thortveitite-type As2Ca2O7 by r2SCAN => net moment 0.00 μB per atom
Mg2In2SeS4 in P-3m1 by r²SCAN+rVV10 => lattice thermal conductivity along a at 300 K by the Boltzmann equation in r2SCAN 9.03 W/(m K), lattice thermal conductivity along b at 300 K by the Boltzmann equation in r2SCAN 9.03 W/(m K), lattice thermal conductivity along c at 300 K by the Boltzmann equation in r2SCAN 1.61 W/(m K), free path beyond which half of the heat is carried at 300 K by the Boltzmann equation in r2SCAN 41.8 nm, mean lattice thermal conductivity with one isotope of each element at 300 K by the Boltzmann equation in r2SCAN 6.62 W/(m K), share of the heat-carrying phonons' scattering that is by four-phonon collisions at 300 K by the Boltzmann equation in r2SCAN 10.4 %
Fe3GaTa2 in P6_3/mmc by r2SCAN => largest atomic moment 2.24 μB, magnetisation 0.00 T, size of the spin polarisation at Fermi level 0.00 %, lead of parallel spins over the best other order -21 meV per magnetic atom
Hg2O8W3 in P6_3mc by r²SCAN+U => bulk modulus 159 GPa
Al2BiSb in I-42d by r²SCAN+rVV10 => net moment 0.00 μB per atom
ClI3Te in Pmn2_1, (120) slab by r²SCAN+rVV10 => surface energy 0.11 J/m²
Ba5I4Si in I4/m, (121) slab by r2SCAN => surface energy 0.34 J/m²
BIr2 in P6_3/mmc by rev-vdW-DF2 => energy of formation -0.13 eV per atom